At the DFT (PBEsol) level, the point defect Zn$_{Mg}$ in InSc$_2$Mg (space group Fm$\bar{3}$m) (substituted fraction x = 1/8) shows a substitution energy of -0.50 eV.

According to HSE06 hybrid DFT, the point defect Co$_{Ag}$ in Ag$_2$KRbTe$_2$ (space group P$\bar{3}$m1) (substituted fraction x = 1/8) (remark: doubtful: it includes the strain energy of another functional's geometry) has a substitution energy of 0.38 eV.

According to HSE06 hybrid DFT, the point defect Hf$_{La}$ in LaRb$_3$Cl$_6$ (space group R$\bar{3}$) (substituted fraction x = 1/4) (remark: doubtful: it includes the strain energy of another functional's geometry) has a substitution energy of 3.44 eV.

According to r2SCAN meta-GGA, the point defect Ni$_{Al}$ in β-Mn-type Al$_2$Mo$_3$C (substituted fraction x = 1/8) has a substitution energy of -0.66 eV.

At the rVV10 level, the point defect Br$_{S}$ (site 1 of 2) in PtSnS$_2$Te$_2$ (space group P3m1) (substituted fraction x = 1/8) (remark: doubtful: it relaxed to a cell whose proportions differ from the given one's by over 8%) shows a substitution energy of -0.44 eV.

According to r2SCAN meta-GGA, the point defect Nb$_{Ti}$ in InRhIrTi (space group I$\bar{4}$m2) (substituted fraction x = 1/8) has a substitution energy of 0.99 eV.

According to DFT (PBEsol), the point defect In$_{Ga}$ in AlGa$_2$ (space group P4/mmm) (substituted fraction x = 1/36) has a substitution energy of 0.19 eV.

At the GAM level, the point defect Ge$_{Ga}$ (next to 4 As) in Ga$_2$In$_2$As$_3$Sb (space group Pmm2) (substituted fraction x = 1/8) (remark: doubtful: the k-mesh, or the interpolation on it, may be too coarse) shows a substitution energy of 0.74 eV.

According to PET-OMat-S (machine-learned potential), the point defect Pb$_{Sn}$ in SnAuPd$_2$Sb (space group P3m1) (substituted fraction x = 1/6) has a substitution energy of 0.69 eV.

According to MACE-MPA-0 (machine-learned potential), the point defect P$_{Si}$ in SiSb$_4$Te$_7$ (space group P$\bar{3}$m1) (substituted fraction x = 1/4) (remark: doubtful: it includes the strain energy of another functional's geometry) has a substitution energy of 0.47 eV.

At the rVV10 level, the point defect P$_{S}$ (next to 3 Ti) in MoTiS$_2$Se$_2$ (space group P3m1) (substituted fraction x = 1/8) shows a substitution energy of 2.15 eV.

At the DFT-LDA level, the point defect Zr$_{Ta}$ in Mo$_5$Ta$_4$ (space group I4/mmm) (substituted fraction x = 1/12) (remark: doubtful: it includes the strain energy of another functional's geometry) shows a substitution energy of 0.47 eV.

At the HSE06 hybrid DFT level, vanadium substituting for ruthenium (site 2 of 3) in Ru$_3$Ca$_2$O$_8$ (space group P1) (substituted fraction x = 1/6) (remark: doubtful: it includes the strain energy of another functional's geometry) shows a substitution energy of -5.11 eV.

At the SevenNet-l3i5 (machine-learned potential) level, Cd substituting for Ca in CaPtF6 (space group R-3) (1 in 4) shows a substitution energy of 5.34 eV.

At the r2SCAN meta-GGA level, the point defect Sr$_{Ba}$ in In$_2$Ag$_2$MgBa (space group C2/m) (substituted fraction x = 1/4) shows a substitution energy of 0.14 eV.

According to r2SCAN+D3(BJ), the point defect P$_{Se}$ in Zn$_4$SeTe$_3$ (space group P$\bar{4}$3m) (substituted fraction x = 1/4) (remark: doubtful) has a substitution energy of 1.64 eV.

According to WC, the point defect Pt$_{Pd}$ (site 3 of 3) in InPd$_4$La$_2$Si$_3$ (space group P$\bar{4}$m2) (substituted fraction x = 1/16) (remark: doubtful: it includes the strain energy of another functional's geometry) has a substitution energy of -0.47 eV.

At the DFT (PBEsol) level, the point defect Zn$_{Fe}$ in SnFeNb$_6$ (space group Pm$\bar{3}$) (substituted fraction x = 1/4) shows a substitution energy of -0.16 eV.

At the PET-OMat-S (machine-learned potential) level, the point defect Cr$_{Al}$ in A15 AlMo$_3$ (substituted fraction x = 1/8) shows a substitution energy of 1.07 eV.

At the DFT (PBEsol) level, Au substituting for Sc in Sc2C (space group P-3m1) (1 in 18) shows a substitution energy of 1.12 eV.

At the r2SCAN+rVV10 level, the point defect Zn$_{Mg}$ (4-fold site) in magnesium germanide (Mg$_2$Ge) (space group P31m) (substituted fraction x = 1/18) (remark: doubtful: it includes the strain energy of another functional's geometry) shows a substitution energy of 0.41 eV.

At the DFT (PBEsol) level, the point defect Ta$_{Sn}$ in wurtzstannite copper zinc tin sulfide (substituted fraction x = 1/4) shows a substitution energy of -0.28 eV.

At the DFT (PBEsol) level, the point defect Er$_{Ca}$ in scheelite-type calcium molybdate (substituted fraction x = 1/4) shows a substitution energy of -0.32 eV.

According to DFT-LDA, the point defect Ce$_{La}$ in La$_2$MgSi$_2$ (space group P4/mbm) (substituted fraction x = 1/12) (remark: doubtful: it includes the strain energy of another functional's geometry) has a substitution energy of 0.43 eV.

At the r2SCAN meta-GGA level, As substituting for Te (site 1 of 2) in SnPtS3Te (space group Cm) (1 in 4) (remark: doubtful: it includes the strain energy of another functional's geometry) shows a substitution energy of 0.55 eV.

According to SOGGA11, the point defect Si$_{Ga}$ (site 1 of 7) in Ga$_7$P$_2$Sb$_5$ (space group Cm) (substituted fraction x = 1/21) has a substitution energy of 0.78 eV.

At the SCAN+rVV10 level, the point defect As$_{N}$ in B1 hafnium mononitride (substituted fraction x = 1/27) (remark: doubtful: it includes the strain energy of another functional's geometry) shows a substitution energy of 5.75 eV.

According to r2SCAN+D3(BJ), the point defect Cl$_{S}$ (next to 2 Hf and 1 Sn) in SnHfS$_4$ (space group C2/m) (substituted fraction x = 1/24) has a substitution energy of -1.11 eV.

According to MACE-MPA-0+D3(BJ) (machine-learned potential), the point defect In$_{Cd}$ (site 1 of 3) in ZnCd$_3$SSe$_3$ (space group Pm) (substituted fraction x = 1/12) has a substitution energy of 0.38 eV.

At the DFT-LDA level, the point defect Rh$_{Au}$ in B11 AuTi (substituted fraction x = 1/16) (remark: doubtful: it includes the strain energy of another functional's geometry) shows a substitution energy of -0.03 eV.

At the r2SCAN+D3(BJ) level, the point defect Cl$_{Se}$ (site 1 of 3) in Sn$_3$TaS$_4$Se$_4$ (space group Pm) (substituted fraction x = 1/8) shows a substitution energy of -0.95 eV.

According to DFT-LDA, the point defect Al$_{Pb}$ (site 3 of 3) in Cd$_4$Pb$_3$S$_5$Se$_2$ (space group P1) (substituted fraction x = 1/6) (remark: doubtful: it includes the strain energy of another functional's geometry) has a substitution energy of -0.02 eV.